DFT results

In5Bi2Te [#140] / RPBE (remark: on (110)) / potential of zero charge in RPBE -0.90 V / double layer's capacitance in RPBE 19.3 μF/cm²
tantalum(II) oxide [#221] / DFT-PBEsol / formation energy -2.07 eV per atom
TiTaOs2 [#225] / r2SCAN+rVV10 / shear modulus 124 GPa / Young's modulus 327 GPa
In8Al(AsF6)7F6 [R-3] / DFT-HSE06 / computed band gap 1.98 eV
Ni2MnGa [P4/mmm] / DFT-r2SCAN / shear modulus 81 GPa / Young's modulus 209 GPa
Sr16RuSi7O32 [#1] / r2SCAN0 / formation energy -3.18 eV per atom
K2ZnSiTe4 [I-42m], (110) surface / DFT-r2SCAN / surface energy 0.20 J/m²
HfCuGe [Pnma], (010) surface / learned potential, on a structure that it relaxed and DFT didn't / adsorption energy of CO by a learned potential, on a structure that it relaxed and DFT didn't -1.76 eV
KLi3SiO4 [#87] / DFT-r2SCAN / bulk modulus 72 GPa
Cu3SbS4 [Pmn21], neutral Cu vacancy, Cu-rich / DFT-r2SCAN / formation energy 0.62 eV
Fe3Ni6Ga(100) surface [#11] / DFT-r2SCAN / surface energy 2.16 J/m²
Mg2IrCu3 [#166] / DFT-PBEsol / density 8.33 g/cm³ / energy above competing phases -15 meV/atom / states at Fermi level 0.44 per eV per atom